DFT results

the gas-phase reaction GeCl3(NH2) → GeCl2(NH2) + Cl | a collision-limit estimate on CCSD(T)//PBE0-D3(BJ) (remark: not checked against measurements) | log10 of the upper limit to the high-pressure-limit rate constant (s⁻¹) at 200 °C -24.7 | log10 of the upper limit to the high-pressure-limit rate constant (s⁻¹) at 300 °C -17.4 | log10 of the upper limit to the high-pressure-limit rate constant (s⁻¹) at 400 °C -12.3
the reaction CCHCH2CCCHCHC* + O* → CCHCHCCCH2CC* + OH* on Ir(211) | rev-vdW-DF2 (remark: not checked against measurements) | reaction energy relative to isolated adsorbed species, without coadsorbate interactions 0.43 eV
Si dangling bond (two Si and one O back bonds) near the interface of HfO₂ on Si(001) with a SiO₂ interlayer, 0.5 Å into the Si from interface 4, the lower (001) face of Si against SiO2, total charge 0, reaction: Si-H + HCl → Si-Cl + H2 | HSE06 + transition-state theory with a kT/h prefactor (remark: one path at one site in one model; not checked against measurements) | log10(kf/s⁻¹) with zero-point energy correction at 125 °C -0.6 | log10(kf/s⁻¹) with zero-point energy correction at 400 °C 5.1 | decadic logarithm of the ZPVE-corrected rate constant of the reverse reaction in s⁻¹ at 125 °C -4.6 | decadic logarithm of the ZPVE-corrected rate constant of the reverse reaction in s⁻¹ at 400 °C 2.8
Al-doped polar orthorhombic Hf₀.₅Zr₀.₅O₂ (Pca2₁) with Al on 12.5% of cation sites and charge-compensating vacancies on 3.12% of O sites, stress-free, one quasi-random Hf14Zr14Al4O62 cell | PBEsol (remark: not checked against measurements; the polar phase is strongly distorted; a more distorted form of the stress-free polar phase is lower) | calculated energy band gap (counting any defect levels) 3.38 eV